Computed values

At the scalar-relativistic PBE0 level, an isolated K⁰–Ca⁰ atom pair (CM-frame energies, classical scattering off the repulsive wall of the lowest electronic state found) (remark: not checked against measurements) shows a momentum-transfer cross section (at 100 eV) of 3.75 Å², a momentum-transfer cross section (at 300 eV) of 2.05 Å², a momentum-transfer cross section (at 1000 eV) of 0.950 Å² and a momentum-transfer cross section (at 3000 eV) of 0.416 Å².